According to rev-vdW-DF2//r²SCAN+rVV10, the etch step PF3(g) → F (on 1 Zr) + PF2 (on 1 O and 2 Zr) (PF3 breaking its P-F bond) on clean monoclinic ZrO2(-111) surface (1.33 nm² cell) (remark: not checked against measurements; the path starts from an adduct; the saddle covers only a later part of the step; the saddle covers only part of the step) has a reverse barrier of 0.06 eV.
At the PBEsol ΔSCF on r²SCAN+rVV10 geometries level, an N atom (in C7H20HfN3; bonded to 2 C and Hf; one of 2 alike) of the adsorbed product of the step O-Hf(NEtMe)3* + MeNH2 → O-Hf(NHMe)(NEtMe)2* + HNEtMe (earlier: Hf(NEtMe)4 binds at O-H and loses NEtMe as HNEtMe) on α-cristobalite SiO2(101) surface with 4.9 single silanol groups per nm² (coverage 0.61 per nm²) (remark: its lab check passed, but had no case like this; the product may have lower forms) shows a core-level N 1s binding energy (from the vacuum level of the adsorbate-free surface, calibrated to one measured line) of 402.99 eV.
At the r²SCAN+rVV10 level, Ce-substituted Pca2₁ Hf0.5Zr0.5O2, 9.38% of cation sites (stress-free, one quasi-random Zr15Hf14Ce3O64 cell, single domain, axis 1 the long one and 3 along the polarization as counted from fluorite) (remark: not checked against measurements) shows an elastic constant C11 of 370 GPa, an elastic constant C22 of 391 GPa, an elastic constant C33 of 380 GPa, an elastic constant C23 of 134 GPa, an elastic constant C13 of 118 GPa and an elastic constant C12 of 149 GPa.
At the r²SCAN + SOC level, LaRhGe2 (space group Cmcm) (r2SCAN structure, axes c < a < b) shows a mean Fermi velocity of 6.35 ×10⁵ m/s.
According to harmonic transition-state theory on r²SCAN+rVV10//rev-vdW-DF2, the elementary step CH3CHCH2* + * → CH3CCH2* + H* on Co(0001) (remark: the same calculation in rev-vdW-DF2 missed its lab check on barriers) has a log10 of the forward rate constant in s⁻¹ (200 °C) of 7.3, a log10 of the forward rate constant in s⁻¹ (300 °C) of 8.3, a log10 of the forward rate constant in s⁻¹ (400 °C) of 9.1, a log10 of the backward rate constant in s⁻¹ (300 °C, per site at unit coverages) of 9.2 and a log10 of the reaction probability per collision from the gas (300 °C) of 0.0.
At the PBE0-D3(BJ)/SMD//B3LYP-D4 level, the aqueous cleavage of the Si-Si bond of SiHF-Si on an edge of a ten-atom cage cut from silicon and capped with H, as on a (100) face (a cluster model of silicon) by HF2⁻ (3 further explicit waters, etchant at 1 mol/L, associative path) (remark: this method missed its lab check; B3LYP-D4 and ωB97M-V disagree, so the saddle may be misplaced) shows a Gibbs energy barrier at 25 °C (largest rise from the reactants or any minimum reached first) of 77.7 kJ/mol and a log10 of the Eyring rate per bond in s⁻¹ (25 °C, 1 mol/L of etchant) of -0.8.
At the DFT (PBEsol) level, the boron interstitial (B_{i}) in wurtzite gallium(III) nitride (charge +3) (remark: from a small supercell, whose images affect the defect strongly) shows a distance from B to N (the 3 nearest N) of 1.51 Å and a distance from B to Ga (the 3 nearest Ga) of 2.26 Å.
According to r²SCAN on r²SCAN+rVV10 geometries, the reaction Si-O + NH3 → Si-NH2 + H-O of one molecule with one Si-O bond in amorphous organosilicate dielectric (SiCOH) averaging 0.67 methyl groups per silicon atom (simulated as Si27C18O45H54) (at one 1.63 Å bond picked for a low product, with the attacked Si bonded to 3 O and 1 C, and the leaving O to 2 Si at an angle of 138° to the bond) (remark: not checked against measurements; the glass is a bond-switching model) has an energy of the molecule beside the bond before it reacts (relative to the free gas and the empty glass) of 0.54 eV.